DFT results

[Boltzmann equation in r2SCAN+U] Fe2Cr3O12 in R-3: average phonon linewidth-to-frequency ratio at 300 K from the Boltzmann transport equation with r2SCAN+U = 13.1 %
[Boltzmann equation in r2SCAN+U] B2GeMnO6 in No. 148, temperature: 300: average phonon linewidth-to-frequency ratio at 300 K from the Boltzmann transport equation with r2SCAN+U = 1.01 %, proportion of κ_lat due to intermode phonon tunnelling at 300 K (Boltzmann transport, r²SCAN+U) = 2.04 %